HSE06+SOC gives ordered Mg0.5Hg0.5Te in Pmn21 an intrinsic carrier concentration at 600 K of 1.9e+14 cm^-3 and an intrinsic carrier concentration at 900 K of 1.6e+16 cm^-3.
DFT (r2SCAN) predicts that molybdenum nitride (MoN2) in P-6m2 has a root-mean-square displacement of molybdenum along the c axis at 298 K of 0.035 Å, a u_rms,⊥c(Mo, 298 K) of 0.039 Å, a root-mean-square displacement of nitrogen along the c axis at 298 K of 0.046 Å and a u_rms,⊥c(N, 298 K) of 0.056 Å.
DFT (r2SCAN) predicts that SrBPO5 in P3121 (at 300 K) has a κph of 1.8 W/m-K, a κL (isotopically pure) of 1.8 W/m-K, a κph with boundary scattering for 100 nm grains of 1.6 W/m-K, a thermal diffusivity due to phonons of 0.80 mm²/s, a CV of 2.18 MJ/(m³ K) and a Cv-weighted anharmonic phonon linewidth as % of frequency of 4.0.
DFT (r2SCAN) gives calcium vanadium nitride (Ca6VN5) in P63/mcm (at 300 K) a cubic-to-harmonic force ratio in percent at classical thermal displacements of 16, a percentage contribution of four-phonon processes to the scattering of heat-carrying phonons of 20 and a percentage of κ_lat carried by phonon coherences of 14.